Relaxed structures from a DFT study of a vacancy of Te next to a vacancy of Te in CdTe (F-43m)

They can include metastable forms and reference structures, such as a clean host or a free molecule. Learned potentials proposed many of the starting structures, and made any amorphous part.

A periodic cell (Cd128Te126, charge +4), relaxed in r2SCAN:
254
Lattice="-13.1149 13.1149 13.1149 13.1149 -13.1149 13.1149 13.1149 13.1149 -13.1149" pbc="T T T"
Cd 13.093 9.811 -9.798
Cd 9.839 13.118 -9.79
Te 14.76 8.192 -8.186
Te 11.469 11.465 -8.183
Te 8.196 14.758 -8.181
Cd 9.82 9.822 -6.555
Cd 6.554 13.104 -6.556
Cd 13.113 13.105 -6.552
Te 14.742 4.924 -4.913
Te 11.48 8.198 -4.928
Te 8.196 11.475 -4.925
Te 4.932 14.749 -4.91
Cd 6.599 3.312 -3.314
Cd 19.533 3.302 -3.281
Cd 3.322 6.558 -3.292
Cd 9.843 6.568 -3.296
Cd 16.357 6.566 -3.278
Cd 6.561 9.836 -3.296
Cd 13.132 9.825 -3.31
Cd 9.818 13.136 -3.311
Cd 6.569 16.381 -3.271
Te 11.455 4.904 -1.659
Te 8.192 8.192 -1.651
Te 4.906 11.463 -1.663
Te 11.476 11.48 -1.695
Te 14.739 1.643 -1.64
Te 21.286 1.636 -1.62
Te 1.621 1.654 -1.604
Te 4.934 4.909 -1.649
Te 18.005 4.951 -1.615
Te 14.749 8.214 -1.622
Te 1.649 14.747 -1.635
Te 8.21 14.752 -1.624
Te 4.928 18.028 -1.638
Te 1.702 21.266 -1.593
Cd 13.096 6.527 -0.051
Cd 9.85 9.855 -0.091
Cd 13.09 13.11 -0.077
Cd 6.605 -0.012 0.031
Cd 3.308 3.316 0.027
Cd 9.828 3.266 -0.011
Cd 16.361 3.276 -0.01
Cd 6.564 6.557 -0.007
Cd 3.277 9.844 -0.009
Cd 0 13.12 0.003
Cd 6.525 13.105 -0.048
Cd 3.287 16.383 -0.006
Cd 19.543 -0.11 0.136
Cd 0.059 -0.011 0.099
Cd 0.13 6.699 0.119
Cd 0.01 19.623 0.055
Te 14.756 -1.636 1.64
Te 4.924 1.629 1.627
Te 11.469 1.634 1.625
Te 8.195 4.913 1.631
Te 14.734 4.926 1.632
Te 4.909 8.187 1.623
Te 11.428 8.175 1.606
Te 8.169 11.424 1.603
Te 1.632 11.466 1.626
Te 4.93 14.745 1.635
Te -1.634 14.758 1.635
Te -1.634 21.305 1.639
Te 1.653 -1.65 1.705
Te 8.221 -1.653 1.651
Te 21.313 -1.638 1.679
Te -1.628 1.628 1.665
Te 18.015 1.677 1.658
Te 1.637 4.905 1.659
Te 1.661 18.006 1.659
Cd 13.538 9.492 2.796
Cd 9.472 13.528 2.824
Cd 3.241 13.134 3.247
Cd 6.532 16.432 3.248
Cd 6.571 -3.275 3.281
Cd 13.124 -3.279 3.279
Cd 19.653 -3.305 3.306
Cd 3.312 0.02 3.316
Cd 9.849 0.002 3.284
Cd 16.388 -0.012 3.285
Cd 13.128 3.237 3.253
Cd -0.003 3.282 3.325
Cd 6.563 3.268 3.272
Cd 19.681 3.277 3.31
Cd 9.856 6.484 3.281
Cd 16.417 6.504 3.256
Cd -3.28 6.566 3.314
Cd 3.28 6.569 3.291
Cd -0.001 9.845 3.281
Cd 6.477 9.853 3.277
Cd -3.269 13.135 3.284
Cd -0.013 16.386 3.288
Cd 3.267 19.682 3.278
Te 4.933 -1.649 4.923
Te 11.488 -1.635 4.911
Te 18.032 -1.636 4.917
Te 1.638 1.633 4.927
Te 8.192 1.631 4.908
Te 14.756 1.633 4.916
Te -1.644 4.924 4.929
Te 4.898 4.891 4.898
Te 11.47 4.863 4.912
Te 18.041 4.926 4.938
Te 1.629 8.193 4.912
Te 8.152 8.153 4.858
Te 14.739 8.171 4.936
Te -1.637 11.481 4.908
Te 4.855 11.466 4.906
Te 1.63 14.747 4.92
Te 8.166 14.77 4.935
Te -1.637 18.037 4.911
Te 4.899 18.019 4.921
Cd 6.432 -6.415 6.433
Cd 13.133 -6.528 6.541
Cd 16.393 -3.279 6.548
Cd 16.42 3.236 6.543
Cd 13.137 6.409 6.535
Cd 6.504 6.509 6.547
Cd -3.248 9.826 6.54
Cd 6.464 13.106 6.497
Cd -3.27 16.394 6.544
Cd 3.274 -3.266 6.555
Cd 9.844 -3.243 6.553
Cd 6.555 0.005 6.558
Cd 13.114 -0.003 6.558
Cd 9.811 3.237 6.575
Cd -3.267 3.272 6.567
Cd 3.269 3.271 6.57
Cd -6.504 6.527 6.576
Cd 0.007 6.555 6.566
Cd 3.242 9.812 6.579
Cd -6.482 13.11 6.583
Cd -0.005 13.104 6.56
Cd 3.232 16.396 6.56
Cd -0.01 19.669 6.551
Cd 9.375 9.439 6.955
Te 8.185 -8.177 8.175
Te 4.905 -4.902 8.226
Te 11.494 -4.894 8.176
Te 18.041 -4.912 8.182
Te 1.649 -1.634 8.195
Te 8.206 -1.625 8.188
Te 14.761 -1.636 8.184
Te -1.627 1.641 8.194
Te 4.923 1.643 8.192
Te 11.472 1.63 8.2
Te -4.897 4.903 8.217
Te 1.647 4.922 8.195
Te 8.181 4.91 8.183
Te 14.762 4.862 8.202
Te 11.503 8.137 8.168
Te -8.162 8.174 8.244
Te -1.629 8.199 8.191
Te 4.919 8.19 8.192
Te -4.864 11.48 8.196
Te 1.627 11.465 8.204
Te 8.108 11.521 8.228
Te 4.893 14.743 8.181
Te -1.637 14.756 8.185
Te -4.898 18.051 8.173
Cd 9.832 -6.409 9.84
Cd 6.576 -3.246 9.82
Cd 13.117 -3.243 9.826
Cd 3.274 0.02 9.826
Cd 9.825 0.01 9.847
Cd 16.387 0.002 9.823
Cd 0.013 3.28 9.828
Cd 6.545 3.271 9.847
Cd 16.392 6.483 9.816
Cd -3.261 6.569 9.828
Cd 3.274 6.551 9.845
Cd -6.467 9.854 9.823
Cd 9.866 13.047 9.808
Cd 3.233 13.118 9.833
Cd -0.011 16.387 9.825
Cd 13.098 3.237 9.859
Cd 9.813 6.475 9.858
Cd -0.001 9.821 9.853
Cd 6.496 9.802 9.896
Cd -3.247 13.136 9.854
Cd -9.38 13.53 10.2
Cd 12.719 9.434 10.296
Te 14.769 -4.912 11.435
Te 4.94 -1.611 11.449
Te 11.492 -8.177 11.49
Te 8.171 -4.892 11.502
Te 11.484 -1.625 11.465
Te 8.191 1.647 11.482
Te 1.65 1.654 11.474
Te -1.614 4.938 11.456
Te 4.92 4.921 11.475
Te 11.49 4.91 11.491
Te -4.905 8.191 11.481
Te 1.638 8.181 11.484
Te 8.21 8.188 11.463
Te -8.161 11.424 11.503
Te -1.632 11.475 11.476
Te 4.882 11.482 11.478
Te -4.934 14.752 11.463
Te 11.45 11.519 11.562
Cd 6.534 -6.531 13.136
Cd 3.325 -3.247 13.066
Cd 9.855 -3.246 13.097
Cd 6.546 0.018 13.126
Cd -3.241 3.311 13.072
Cd 3.289 3.292 13.124
Cd 9.828 3.27 13.126
Cd 0.015 6.537 13.14
Cd 6.554 6.545 13.12
Cd -6.548 6.556 13.108
Cd -3.259 9.837 13.11
Cd 3.253 9.814 13.131
Cd -0.001 13.103 13.118
Cd 9.781 9.802 13.174
Cd -9.833 9.852 13.196
Cd 9.829 -9.818 13.251
Te 8.224 -1.612 14.732
Te 1.717 -1.536 14.703
Te -1.547 1.708 14.731
Te -4.906 4.909 14.738
Te -1.624 8.203 14.747
Te 4.925 8.196 14.746
Te 8.17 -8.165 14.78
Te 4.9 -4.892 14.772
Te 11.448 -4.908 14.762
Te 4.902 1.643 14.771
Te 1.64 4.889 14.782
Te 8.199 4.921 14.752
Te -8.18 8.186 14.763
Cd 6.607 -3.247 16.347
Cd 6.549 3.293 16.385
Cd 3.296 6.544 16.38
Cd -3.265 6.558 16.35
Cd 9.826 6.55 16.399
Cd 3.174 0.209 16.495
Cd 0.177 3.201 16.532
Te 8.18 -4.901 18.037
Te 4.969 -1.535 17.953
Te 8.197 1.653 18.023
Te -1.579 4.947 17.979
Te 4.891 4.887 18.035
Te -4.88 8.199 18.022
Te 1.658 8.199 18.015
Te 8.189 8.181 18.037
Te 1.406 1.399 18.265
Cd 3.765 -3.621 19.249
Cd 3.137 3.2 19.496
Cd -3.205 3.317 19.532
Cd 6.533 6.536 19.659
Te 4.941 1.709 21.221
Te -1.583 1.61 21.257
Te 1.692 4.947 21.256
Cd -3.214 3.232 22.884
Cd 0.14 3.314 22.882

A periodic cell (Cd128Te126, charge +4), relaxed in HSE06:
254
Lattice="-13.1276 13.1276 13.1276 13.1276 -13.1276 13.1276 13.1276 13.1276 -13.1276" pbc="T T T"
Cd 13.134 13.115 -13.116
Cd 9.927 13.122 -9.829
Te 8.304 8.192 -8.187
Te 14.773 8.204 -8.199
Te 11.541 11.492 -8.212
Cd 13.148 6.561 -6.564
Cd 9.962 9.885 -6.548
Cd 6.984 13.548 -6.14
Te 8.216 4.912 -4.91
Te 11.503 8.196 -4.91
Te 8.241 11.437 -4.879
Te 14.771 11.481 -4.925
Te 11.475 14.762 -4.932
Te 8.198 18.039 -4.932
Te 5.123 8.004 -4.785
Cd 9.871 6.558 -3.273
Cd 16.402 6.577 -3.295
Cd 13.15 9.847 -3.274
Cd 3.283 19.713 -3.274
Cd 9.901 13.132 -3.229
Cd 6.568 16.465 -3.229
Cd 3.283 6.471 -3.124
Cd 6.656 9.845 -3.124
Cd 3.281 13.221 -3.123
Te 14.786 1.657 -1.656
Te 18.072 4.948 -1.671
Te 1.657 1.622 -1.621
Te 4.959 4.866 -1.574
Te 11.494 4.913 -1.638
Te 1.649 8.213 -1.625
Te 8.262 8.169 -1.574
Te 14.774 8.202 -1.641
Te 4.915 11.479 -1.624
Te 11.505 11.47 -1.621
Te 1.605 14.825 -1.574
Te 8.203 14.767 -1.649
Te 4.906 18.069 -1.621
Te 1.638 21.338 -1.641
Cd 16.418 3.346 -0.06
Cd 9.844 3.284 -0.006
Cd -0.018 6.546 0.024
Cd 13.125 6.574 -0.012
Cd 19.679 6.57 0.012
Cd 6.582 13.146 0.024
Cd 9.844 16.407 0
Cd 0.01 19.689 -0.012
Cd 3.275 3.243 0.051
Cd 6.578 6.549 0.051
Cd 3.282 9.845 0.061
Cd 9.884 9.852 0.051
Cd -0.015 13.142 0.052
Cd 3.288 16.448 0.051
Te 21.383 -1.58 1.583
Te -1.634 1.649 1.634
Te 11.496 1.632 1.641
Te 18.112 1.692 1.584
Te 1.645 4.926 1.641
Te 14.775 4.927 1.626
Te -1.638 8.209 1.641
Te 8.202 11.483 1.641
Te 14.771 11.478 1.64
Te 4.919 14.766 1.641
Te 11.478 14.762 1.634
Te 8.198 18.042 1.634
Te 4.914 21.335 1.64
Te 4.935 1.62 1.661
Te 8.222 4.905 1.661
Te 4.929 8.199 1.653
Te 11.507 8.193 1.661
Te 1.635 11.492 1.653
Te -1.659 14.786 1.661
Te 1.629 18.071 1.661
Cd 16.01 0.466 2.855
Cd 9.758 0.064 3.249
Cd 13.064 3.37 3.25
Cd -3.194 19.627 3.249
Cd 6.528 -3.259 3.262
Cd 3.279 -0.008 3.29
Cd 0.011 3.285 3.282
Cd 6.548 3.291 3.286
Cd 19.686 3.364 3.299
Cd -3.279 6.574 3.282
Cd 3.278 6.563 3.292
Cd 9.837 6.579 3.286
Cd 16.387 6.6 3.262
Cd -0.001 9.842 3.292
Cd 6.565 9.849 3.292
Cd 13.135 9.849 3.29
Cd -3.273 13.112 3.286
Cd 3.285 13.128 3.292
Cd 9.843 13.117 3.282
Cd 0.015 16.4 3.286
Cd 6.553 16.406 3.282
Cd 3.285 19.699 3.29
Cd 0.036 22.951 3.262
Te 4.918 -1.64 4.929
Te 11.387 -1.629 4.94
Te 1.646 1.647 4.916
Te 8.185 1.66 4.944
Te 14.756 1.741 4.94
Te 21.365 1.674 4.879
Te -1.624 4.939 4.907
Te 4.918 4.926 4.923
Te 11.467 4.943 4.944
Te 18.056 4.978 4.916
Te -4.917 8.21 4.915
Te 1.643 8.207 4.919
Te 8.202 8.209 4.923
Te 14.768 8.209 4.929
Te -1.638 11.482 4.922
Te 4.921 11.484 4.92
Te 11.481 11.482 4.916
Te -4.904 14.748 4.944
Te 1.645 14.765 4.922
Te 8.188 14.752 4.907
Te -1.621 18.031 4.944
Te 4.918 18.045 4.915
Cd 12.996 0.131 6.413
Cd 6.566 6.561 6.548
Cd -0.003 13.13 6.548
Cd 3.282 -3.282 6.563
Cd 9.729 -3.322 6.579
Cd 0.037 0.023 6.579
Cd 6.543 0.002 6.564
Cd -3.235 3.329 6.559
Cd 3.286 3.28 6.555
Cd 9.825 3.302 6.574
Cd 16.449 3.399 6.579
Cd -6.541 6.601 6.579
Cd 0.01 6.574 6.558
Cd 13.125 6.584 6.564
Cd 3.282 9.846 6.551
Cd 9.847 9.841 6.555
Cd -3.284 9.85 6.555
Cd -6.562 13.107 6.564
Cd 6.553 13.117 6.558
Cd 13.105 13.091 6.579
Cd -3.261 16.388 6.573
Cd 3.277 16.411 6.554
Cd 9.798 16.362 6.559
Cd 6.527 19.668 6.579
Cd 12.707 -6.984 6.988
Cd 16.408 -3.281 7.922
Te 14.817 -8.241 8.249
Te 4.921 -4.918 8.202
Te 11.45 -4.874 8.249
Te 8.188 -1.633 8.217
Te 4.916 1.641 8.203
Te 11.476 1.651 8.218
Te 18.001 1.678 8.249
Te 1.632 4.912 8.189
Te 8.195 4.933 8.212
Te 14.76 4.939 8.217
Te -1.652 8.196 8.189
Te 4.925 8.203 8.186
Te 11.486 8.212 8.203
Te 18.045 8.207 8.203
Te -4.922 11.479 8.203
Te 1.639 11.489 8.186
Te 8.216 11.495 8.189
Te -8.197 14.752 8.217
Te -1.631 14.758 8.212
Te 4.931 14.779 8.189
Te 1.648 18.05 8.203
Te 14.566 -1.438 8.343
Cd 3.289 -0.013 9.832
Cd -0.003 3.279 9.827
Cd 6.565 3.27 9.829
Cd 3.299 6.538 9.79
Cd -3.285 6.561 9.827
Cd 9.857 6.563 9.829
Cd 6.589 9.828 9.79
Cd 13.141 9.838 9.832
Cd -6.577 9.853 9.832
Cd -0.026 9.863 9.79
Cd -3.294 13.128 9.829
Cd 9.849 13.13 9.827
Cd 3.265 13.153 9.79
Cd -0.001 16.421 9.829
Cd 6.566 16.413 9.827
Cd 13.123 -9.902 9.899
Cd 9.79 -6.568 9.899
Cd 6.541 -3.284 9.854
Cd 9.819 0.005 9.854
Cd 13.122 3.308 9.855
Cd -9.848 13.105 9.854
Cd -6.559 16.383 9.854
Cd 13.034 -3.281 10.004
Te 1.631 8.194 11.418
Te 4.933 11.497 11.418
Te 11.489 -8.203 11.48
Te 8.186 -4.907 11.507
Te 4.917 -1.638 11.487
Te 1.619 1.615 11.456
Te 8.197 1.65 11.489
Te -1.654 4.91 11.469
Te 4.905 4.907 11.471
Te 11.477 4.93 11.489
Te -4.948 8.183 11.456
Te 8.22 8.222 11.471
Te -8.202 11.481 11.487
Te -1.657 11.469 11.471
Te 11.512 11.508 11.456
Te -4.913 14.761 11.489
Te 8.217 14.781 11.469
Te 11.429 -1.605 11.553
Cd 3.282 9.846 12.949
Cd 6.609 6.519 13.03
Cd 0.005 6.569 13.033
Cd 6.558 13.122 13.034
Cd -0.045 13.173 13.03
Cd 9.847 -9.844 13.127
Cd 3.282 -3.282 13.122
Cd 0.012 -0.007 13.14
Cd 6.566 -0.01 13.116
Cd 3.274 3.218 13.067
Cd 9.847 3.28 13.122
Cd -6.571 6.576 13.14
Cd -9.846 9.846 13.122
Cd -3.346 9.838 13.067
Cd 9.909 9.854 13.068
Cd -6.574 13.13 13.116
Cd 9.807 -3.288 13.178
Te 1.579 4.871 14.711
Te -1.692 8.143 14.711
Te 4.906 8.221 14.69
Te 1.658 11.47 14.69
Te 8.213 -8.198 14.762
Te 4.92 -4.915 14.767
Te 8.183 -1.629 14.788
Te 4.915 1.636 14.754
Te 8.195 4.932 14.769
Te 11.491 8.212 14.754
Te -11.478 11.484 14.767
Te -4.927 11.479 14.754
Cd 3.681 6.097 15.983
Cd 7.03 9.446 15.983
Cd -0.466 10.244 15.983
Cd 6.556 -3.285 16.418
Cd 3.304 -0.036 16.39
Cd 0.005 3.2 16.426
Cd 6.627 3.194 16.377
Cd -3.364 6.569 16.426
Te 1.636 1.587 18.044
Te -1.674 4.89 18.007
Te -4.978 8.199 18.043
Te 4.923 -1.646 18.056
Te 4.935 4.823 18.068
Cd 6.695 6.432 19.542
Cd 3.282 -3.282 19.691
Cd 3.242 3.165 19.707
Te 1.646 -1.643 21.33
Te -1.635 1.653 21.323
Te -4.911 4.929 21.323

A periodic cell (Cd128Te126, charge +2), relaxed in r2SCAN:
254
Lattice="-13.1149 13.1149 13.1149 13.1149 -13.1149 13.1149 13.1149 13.1149 -13.1149" pbc="T T T"
Cd 13.12 9.832 -9.828
Te 11.482 11.483 -8.196
Cd 9.865 9.792 -6.604
Cd 16.388 9.834 -6.575
Cd 6.644 6.619 -6.48
Cd 6.901 13.428 -6.249
Te 11.478 8.186 -4.919
Te 8.214 11.405 -4.897
Te 11.461 14.754 -4.928
Cd 13.115 3.286 -3.283
Cd 19.682 3.267 -3.265
Cd 9.844 6.541 -3.28
Cd 3.325 6.642 -3.299
Cd 16.385 6.569 -3.29
Cd 6.486 9.757 -3.285
Cd 13.119 9.834 -3.293
Cd 9.851 13.104 -3.269
Cd 6.55 16.423 -3.265
Te 4.913 4.936 -1.675
Te 18.053 4.946 -1.655
Te 1.661 8.218 -1.658
Te 8.19 8.185 -1.66
Te 4.918 11.471 -1.663
Te 8.19 14.753 -1.659
Te 1.641 1.612 -1.614
Te 8.201 1.634 -1.631
Te 21.298 1.619 -1.604
Te 14.774 1.656 -1.637
Te 11.483 4.913 -1.632
Te 14.753 8.2 -1.644
Te 11.477 11.462 -1.643
Te 4.898 18.042 -1.642
Cd 6.558 0.003 0.009
Cd 26.208 -0.018 0.016
Cd 3.282 3.296 -0.016
Cd 9.839 3.278 0
Cd 16.404 3.335 -0.028
Cd 6.559 6.549 -0.011
Cd 13.111 6.571 -0.004
Cd 3.298 9.847 0.008
Cd 9.818 9.83 -0.013
Cd 6.55 13.115 -0.013
Cd 13.114 13.1 -0.004
Cd 3.265 16.367 -0.029
Cd 9.828 16.384 -0.011
Cd 6.538 19.673 0.003
Cd 3.27 22.956 0.005
Te 1.637 -1.639 1.649
Te 24.566 1.626 1.65
Te 4.917 1.653 1.63
Te 18.084 1.686 1.61
Te 1.634 4.921 1.623
Te 8.198 4.917 1.634
Te 14.758 4.932 1.641
Te 4.921 8.187 1.631
Te 11.465 8.202 1.631
Te 1.642 11.482 1.626
Te 8.181 11.469 1.624
Te 14.75 11.467 1.634
Te 4.909 14.749 1.623
Te 11.46 14.738 1.628
Te 1.635 18.019 1.616
Te 8.185 18.021 1.628
Te 4.909 21.311 1.641
Te 8.209 -1.637 1.654
Te 11.488 1.634 1.65
Te -1.658 21.323 1.658
Te 21.091 -1.729 1.88
Cd 12.645 -2.852 2.91
Cd 16.052 0.406 2.963
Cd 22.936 -0.067 3.238
Cd 6.523 -3.255 3.269
Cd 3.275 0.016 3.27
Cd 9.785 0.063 3.296
Cd -0.003 3.276 3.268
Cd 6.539 3.302 3.272
Cd 13.065 3.35 3.274
Cd 19.663 3.363 3.298
Cd -3.264 6.584 3.263
Cd 3.273 6.557 3.27
Cd 9.816 6.578 3.27
Cd 16.375 6.61 3.264
Cd 0.015 9.841 3.271
Cd 6.545 9.835 3.274
Cd 13.097 9.841 3.274
Cd -3.253 13.099 3.256
Cd 3.271 13.117 3.276
Cd 9.82 13.094 3.272
Cd -0.007 16.396 3.268
Cd 6.536 16.385 3.272
Cd 3.268 19.656 3.267
Cd 19.27 -3.023 3.864
Te 21.269 -4.876 4.894
Te 4.912 -1.618 4.922
Te 1.639 1.651 4.913
Te 8.169 1.676 4.94
Te 21.344 1.68 4.867
Te -1.623 4.943 4.9
Te 4.911 4.93 4.921
Te 11.452 4.955 4.936
Te 18.041 4.995 4.914
Te -4.899 8.216 4.908
Te 1.646 8.2 4.913
Te 8.185 8.205 4.92
Te 14.738 8.216 4.924
Te -1.622 11.475 4.914
Te 4.909 11.474 4.913
Te 11.459 11.471 4.92
Te -4.888 14.719 4.923
Te 8.17 14.731 4.903
Te 1.636 14.76 4.911
Te -1.65 18.038 4.908
Te 4.91 18.024 4.915
Te 1.64 21.298 4.913
Te 11.43 -1.564 5.004
Te 14.717 1.724 4.97
Cd 17.534 -2.644 6.071
Cd 9.761 -3.302 6.546
Cd -3.245 3.321 6.548
Cd -3.256 16.378 6.55
Cd 0.008 0.011 6.554
Cd 6.543 0.014 6.574
Cd 3.282 3.28 6.554
Cd 9.849 3.28 6.574
Cd 16.434 3.376 6.552
Cd 6.569 6.549 6.56
Cd -6.531 6.611 6.574
Cd 0.015 6.569 6.557
Cd 13.107 6.586 6.576
Cd -3.262 9.848 6.554
Cd 3.287 9.827 6.556
Cd 9.822 9.833 6.564
Cd -6.549 13.1 6.56
Cd 0.012 13.116 6.552
Cd 6.542 13.097 6.564
Cd 13.089 13.078 6.59
Cd 9.786 16.336 6.561
Cd 3.274 16.385 6.558
Cd 6.528 19.64 6.584
Cd -0.001 19.662 6.552
Cd 13.233 -0.039 6.656
Te 15.069 -1.797 7.863
Te 17.972 -4.839 8.056
Te 8.215 -8.196 8.208
Te 4.915 -4.908 8.193
Te 11.484 -4.849 8.216
Te 1.639 -1.64 8.184
Te 8.198 -1.626 8.201
Te 11.515 1.619 8.181
Te 4.92 1.664 8.216
Te 17.993 1.657 8.203
Te -4.92 4.922 8.189
Te 1.639 4.914 8.197
Te 8.206 4.92 8.217
Te 14.746 4.933 8.205
Te -1.634 8.198 8.197
Te 4.927 8.192 8.2
Te 11.459 8.211 8.22
Te -4.908 11.471 8.203
Te 1.655 11.479 8.196
Te 8.195 11.481 8.207
Te 14.725 11.457 8.236
Te -8.194 14.736 8.203
Te -1.625 14.745 8.203
Te 4.925 14.758 8.202
Te 11.468 14.751 8.213
Te -4.898 18 8.205
Te 1.642 18.031 8.195
Cd 13.347 -3.209 9.692
Cd 6.547 -3.267 9.832
Cd 16.343 -0.111 9.765
Cd 3.282 -0.007 9.819
Cd 9.866 -0.001 9.837
Cd -0.006 3.275 9.824
Cd 13.114 3.278 9.845
Cd 3.306 6.528 9.82
Cd -3.276 6.56 9.827
Cd 16.379 6.585 9.842
Cd 6.557 9.837 9.835
Cd -6.567 9.851 9.835
Cd -0.004 9.857 9.814
Cd -9.841 13.099 9.842
Cd -3.279 13.121 9.835
Cd 3.286 13.119 9.834
Cd -6.555 16.382 9.841
Cd 9.825 -6.532 9.864
Cd 6.561 3.298 9.866
Cd 9.831 6.569 9.863
Cd 13.055 9.851 9.901
Cd 9.832 13.105 9.865
Te 11.584 -1.667 11.361
Te 14.777 1.596 11.412
Te 1.651 8.196 11.444
Te 11.481 -8.195 11.462
Te 8.2 -4.89 11.476
Te 4.92 -1.627 11.474
Te 1.625 1.623 11.457
Te 8.215 1.634 11.468
Te -1.644 4.915 11.474
Te 4.929 4.948 11.53
Te 11.475 4.917 11.481
Te -4.937 8.182 11.462
Te 8.189 8.223 11.507
Te 14.737 8.207 11.49
Te -8.194 11.477 11.489
Te -1.642 11.466 11.485
Te 4.922 11.479 11.49
Te 11.389 11.455 11.567
Cd 9.912 -3.253 13.048
Cd 9.842 -9.84 13.111
Cd 6.565 -6.535 13.119
Cd 13.121 -6.548 13.097
Cd 3.279 -3.273 13.099
Cd 6.575 -0.001 13.111
Cd 13.124 -0.005 13.081
Cd 3.284 3.229 13.076
Cd 9.834 3.279 13.119
Cd 0.03 6.558 13.05
Cd 13.099 6.567 13.126
Cd 3.35 9.739 13.061
Cd -3.326 9.828 13.084
Cd -0.007 13.144 13.069
Cd 6.575 6.613 13.167
Cd 6.611 13.039 13.157
Cd 9.708 9.862 13.268
Te 8.211 -8.182 14.744
Te 4.925 -4.896 14.747
Te 11.494 -4.902 14.731
Te 8.24 -1.648 14.711
Te 11.489 1.631 14.73
Te 1.595 4.867 14.734
Te -1.669 8.144 14.728
Te 1.677 11.444 14.716
Te 4.928 1.638 14.758
Te 8.186 4.914 14.77
Te 4.979 8.314 14.882
Cd 3.697 6.14 15.997
Cd 6.587 -3.262 16.371
Cd 3.303 -0.036 16.373
Cd 0.011 3.178 16.412
Cd 6.594 3.237 16.419
Cd -3.361 6.561 16.41
Cd 9.815 6.572 16.401
Te 4.931 -1.653 18.032
Te 1.64 1.573 18.041
Te -1.683 4.864 17.982
Te -4.971 8.191 18.036
Te 4.979 4.894 18.107
Cd 3.278 3.205 19.643
Cd 3.263 -3.263 19.68
Cd -0.41 6.131 20.08
Te 4.909 -4.901 21.316
Te 1.7 4.88 21.342
Cd 0.014 3.238 22.988
